Simulation summary

At the transition-state theory on HSE06-D3(BJ)//r2SCAN+rVV10 level, the reaction N-H* + HfCp(NMe2)3 → N-Hf(C5H5)(NMe2)2* + HNMe2 (HfCp(NMe2)3 = (cyclopentadienyl)tris(dimethylamido)hafnium) on amorphous Si2N2O with 1.7 NH2, 3.4 OH and 3.4 NH per nm² (1.18 nm² cell, gas at 10 Pa) (remark: r2SCAN+rVV10 missed its lab check on sticking probabilities; a lower path may exist; its edge-sharing tetrahedra may be unusually reactive; one patch of a glass that a learned potential made; the slab has a lower form; with estimated vibrations) shows a lg(r_net / s⁻¹) per site, competing pathways excluded, T = 150 °C of 1.5, a lg(r_net / s⁻¹) per site, competing pathways excluded, T = 250 °C of 0.6, a lg(r_net / s⁻¹) per site, competing pathways excluded, T = 350 °C of 0.1 and a lg(r_net / s⁻¹) per site, competing pathways excluded, T = 450 °C of -0.3.
At the r2SCAN ΔSCF on r2SCAN+rVV10 geometries level, a surface Al atom (bonded to 3 O, and to Cl of the adsorbate; 0.3 Å above the adsorbate-free surface's top heavy atom) beside intact adsorbed BCl3 on bare α-Al2O3 (0001) substrate (coverage = 0.73/nm2) (remark: its lab check passed, but had no case like this; at best metastable, as a reacted form is lower; a bond of the surface opens) shows an Al 2p3/2 binding energy shift relative to the substrate peak of 0.28 eV, an initial-state component of the Al 2p3/2 binding energy shift with respect to the substrate line of -0.03 eV and a final-state (screening) contribution to the Al 2p3/2 binding energy shift from the substrate line of 0.31 eV.
According to transition-state theory on optB88-vdW//r2SCAN+rVV10, the reaction O-H* + SiMe2(NMe2)2 → O-SiMe2(NMe2)* + HNMe2 (SiMe2(NMe2)2 = bis(dimethylamino)dimethylsilane) on hydroxylated m-ZrO2(-111) surface (4.5 bridging OH/nm²) (A = 1.33 nm², P = 10 Pa) (remark: not checked against measurements) has an E_A (Arrhenius) for volatile product desorption at 250 °C of 0.38 eV and a base-10 logarithm of the product desorption rate constant in s⁻¹ at 250 °C of 12.6.
At the HSE06 ΔSCF on r2SCAN+rVV10 geometries level, an N atom (in C12H33HfN4; bonded to 2 C and Hf; one of 3 alike) of reacted Hf(NEtMe)4 (turned into C12H33HfN4 (with H from the slab, on O)) on (0001)-oriented crystalline SiO2 (α-quartz) with 9.7 geminal surface hydroxyls per nm² (coverage = 0.70/nm2) (remark: not checked against measurements; other products may be lower) shows a binding-energy offset of the N 1s photoemission line from that of N bonded to one Hf and 2 C in Hf(NMeEt)4 gas of -0.11 eV.
At the B2GP-PLYP-D3(BJ)//ωB97X-D3(BJ) level, the gas-phase dissociative electron attachment e⁻ + InMeBr → InMe + Br⁻ (remark: not checked against measurements) shows a minimum energy thermochemically required for the reaction at 0 K of -0.99 eV.
According to optB88-vdW//rev-vdW-DF2, the step SiH4* + Cl* → SiH3* + HCl* on CoSi2(111) with Si termination (remark: the same calculation in rev-vdW-DF2 missed its lab check; an adsorbed state has a lower form, perhaps behind a barrier; only an estimate, as no saddle converged) has a transition-state energy relative to the separately adsorbed reactants of 0.52 eV.
At the r²SCAN level, the 180-degree domain wall lying in (110) in ferroelectric Pca21 Hf0.5Zr0.5O2 (a twin that exchanges a and b, by the operation (b,a,-c), cations ordered in planes that alternate along c) (remark: not checked against measurements) shows a DW energy of 494.8 mJ/m², a barrier to translate the whole wall by one step with each O remaining in its original cation tetrahedron of 111.1 mJ/m² and a polarization change across the domain wall, O staying in its cation tetrahedron of 103.7 μC/cm².
According to r²SCAN, an O atom (bonded to 3 In and 1 Ga at 1.95 to 2.31 Å) in amorphous-phase InGaZnO4 (quenched structure 1, no defects) (remark: such values missed their lab check; a learned potential made the glass) has a nuclear quadrupole coupling constant C_Q of ¹⁷O of 2.28 MHz and an EFG asymmetry parameter η of 0.20.
According to one-shot HSE06 on r2SCAN+rVV10 orbitals and geometries, a freestanding (100)-oriented cubic fluorite CeO2 (Fm-3m) film 6 cation layers thick (2 H2O(ads) per side per cell, cell area 29 Å²) (remark: not checked against measurements; sensitive to the arrangement of H) has a change in ionization potential relative to the bare film (from the bulk VBM, averaged over both surfaces) of -1.28 eV.
At the CCSD(T)//ωB97X-D3(BJ) level, the gas-phase dissociative electron attachment e⁻ + GeH3(OH) → GeH2(OH) + H⁻ (remark: not checked against measurements) shows a minimum energy thermochemically required for the reaction at 0 K of 2.84 eV.
At the HSE level, an oxygen divacancy (Va_O–Va_O) in monoclinic HfO2 (charge -3, spin 1/2, on the O site with 4 Hf at a mean 2.20 Å and the O site with 4 Hf at a mean 2.20 Å, about Ci symmetry, nucleus: O with 3 Hf at 2.03 to 2.15 Å, 3.58 Å from the atom with the most spin, mean of 2 alike) shows a Fermi contact hyperfine coupling a_iso of ¹⁷O of -3.48 MHz, an anisotropic part b of the ¹⁷O hyperfine interaction (A∥ = a_iso + 2b) of -0.72 MHz, a nuclear quadrupole coupling constant of ¹⁷O of -0.82 MHz, an EFG asymmetry parameter η of 0.69, a Voronoi spin population of the atom of 0.014 electrons and a l = 1 component of the spin population in the atom's PAW sphere of 0.002 electrons.
According to RPBE//rev-vdW-DF2, the reaction Ru(PhEt)(chd)* → Ru(cyclo[C(CHCH3)CHCHCHCHCH])(chd)* + H* on Ru(0001) precovered with 0.6 PhEt per nm² (1.59 nm² cell, PhEt: ethylbenzene, chd: 1,3-cyclohexadiene) (remark: the reactant is unbound in this method, so this means little) has a forward activation barrier from the adsorbed reactant of 0.46 eV.
According to RPBE, the Σ59 (553)[1-10] symmetric tilt grain boundary in bcc W (remark: not checked against measurements) has a separation energy of 4.30 J/m2.
According to r2SCAN+rVV10//rev-vdW-DF2, the reaction Ta(cyclo[CCHCHCHCH])* → Ta* + cyclo[CCHCHCHCH]* on N-terminated ε-TaN(10-11) (remark: the same calculation in rev-vdW-DF2 missed its lab check; a much lower path may exist) has a forward activation barrier from the adsorbed reactant of 2.64 eV.
At the rev-vdW-DF2//r2SCAN+rVV10 level, the ligand transfer F* + Al(CH3)3 → CH3* + AlF(CH3)2, which hands CH3 to a top Al atom (originally bonded to 5 F) on amorphous form of AlF3 (cell area 1.39 nm²) (remark: not checked against measurements; one site of one small amorphous model) shows an adsorption energy of the reactant in the initial state, negative when bound of -0.94 eV, a net reaction energy including product desorption, relative to the separated reactants of -0.29 eV, a reaction energy from the separated reactants to the adsorbed products, before desorption of -1.37 eV and a desorption energy of the product molecule of 1.08 eV.
At the HSE level, defect complex V_O + 2 H near the heterointerface of an amorphous HfO2 film on amorphous In3GaZn2O8 (d_int = 2.9 Å (in a-In3GaZn2O8, from interface #1)) (remark: one site in one model; shallow levels aren't counted; the passivant doesn't stay bonded at the defect; includes a wider rearrangement of the stack) shows a thermodynamically stable charge state with E_F at the valence band maximum of amorphous In3GaZn2O8 of 4 e and a charge state of lowest formation energy at the conduction band minimum of amorphous In3GaZn2O8 of 2 e.
According to r2SCAN-D4//ωB97X-D3(BJ), the gas-phase dissociative electron attachment e⁻ + GeCl3(Me-amd) → GeCl3 + Me-amd⁻ (Me-amd: N,N'-dimethylacetamidinato) (remark: not checked against measurements) has a minimum energy thermochemically required for the reaction at 0 K of 1.48 eV.
According to scalar-relativistic LDA, an isolated Li⁰–Os⁰ atom pair (most stable electronic state found, E = 0 for the dissociated atoms) (remark: not checked against measurements; lacks spin-orbit coupling, which matters here) has an interaction energy at a separation of 0.7 Å of 119.0 eV, an interaction energy at a separation of 0.8 Å of 70.73 eV, an interaction energy at a separation of 0.9 Å of 42.15 eV, an interaction energy at a separation of 1 Å of 25.08 eV, an interaction energy at a separation of 1.1 Å of 14.95 eV and an interaction energy at a separation of 1.2 Å of 9.024 eV.
According to r²SCAN, an O atom (bonded to 2 In and 1 Ga at 1.83 to 2.13 Å) in amorphous oxide of In and Ga in the atomic ratio 2:1 (quenched structure 1, no defects) (remark: such values missed their lab check; a learned potential made the glass) has a nuclear quadrupole coupling constant C_Q of ¹⁷O of 5.18 MHz and an EFG asymmetry parameter η of 0.34.
According to HSE, Ge on the In site in zinc-blende InAs (space group No. 216) (defect charge of +1) has a diagonal element of the isotropic on-site force-constant matrix of Ge of 10.3 eV/Å².
At the optB88-vdW//rev-vdW-DF2 level, the reaction H2* → 2 H* on Si-terminated tetragonal MoSi2(112) precovered with 16.9 Si per nm² (A = 1.24 nm²) (remark: the same calculation in rev-vdW-DF2 missed its lab check on clean surfaces' barriers; the layer has a lower arrangement that the search missed; the surface itself rearranges; counts from the reactant's rearranged layer) shows a transition-state energy referenced to the vapour-phase reactant of 0.71 eV and a change in transition-state energy from the clean surface, with both energies relative to the gas of 0.02 eV.
According to RPBE//rev-vdW-DF2, the reaction HI* + O* → OH* + I* on Mo(321) (remark: not checked against measurements) has a reaction energy relative to isolated adsorbed species, without coadsorbate interactions of -1.79 eV.
At the r2SCAN-D4//ωB97X-D3(BJ) level, gaseous Ge(NHMe)(NEtMe) (name: (ethylmethylamido)(methylamido)germanium) (remark: not checked against measurements) shows a VIE of 7.52 eV and an ionization energy (adiabatic) of 7.24 eV.
According to ωB97M-V//r2SCAN+rVV10, the reaction Y* + NbCl5(g) → [1 Nb in Y's place, with 2 Cl adsorbed]* + YCl3(g) at a top Y atom (originally bonded to 5 O) on clean bixbyite Y2O3(111) (cell area 1.94 nm²) (remark: not checked against measurements) has a conversion energy ΔE_conv of -5.29 eV.